Within DFT-r2SCAN, monoclinic Ca2ScTaO6 (space group No. 11) is found to have a crystallographic density Dx of 5.46 g cm⁻³, an energy relative to competing phases of 23 meV/atom and a cohesive energy Ec of 6.80 eV per atom.